Simulation summary

According to PBE, LaFeO2S (P4/mmm, #123) has a near-Fermi-level density of states (DOS, window half-width ≈ 0.2 eV) of 0.542 states/eV per atom, a spin polarization near the Fermi level of -56.76 % and a largest on-site spin moment of 2.737 μB.